Ni2CuTe2S4 (space group Cm, monoclinic)
functional: r2SCAN+D3(BJ)
remark: doubtful: the cell and its end members may not have kept one structure
energy of mixing from Ni2CuTe6 and Ni2CuS6 in the C2/m structure: 40.53 meV/atom